Compound	Space group	Theory	⟨V$_{Bader}$⟩(Ba) [Å³]	⟨V$_{Bader}$⟩(Ca) [Å³]	⟨V$_{Bader}$⟩(Mn) [Å³]	⟨V$_{Bader}$⟩(F) [Å³]
BaCaMnF7	P21/c	r2SCAN+U	24.0	11.5	7.6	14.2